Simulation summary

When AgGa2AsSe2 [I-4m2] is calculated with a search for surface states (r2SCAN+rVV10), the calculated reach of empty surface states into the gap is 0.00 eV, the calculated reach of filled surface states into the gap is 0.00 eV and the calculated part of the gap that surface states fill is 0.00 eV.
When HgGa4Sb4Te [R3m] is calculated with a search for surface states (r2SCAN) (remark: may differ on a face or cut of like energy; a narrow gap among heavy atoms, without spin-orbit coupling), the calculated reach of empty surface states into the gap is 0.00 eV, the calculated reach of filled surface states into the gap is 0.00 eV and the calculated part of the gap that surface states fill is 0.00 eV.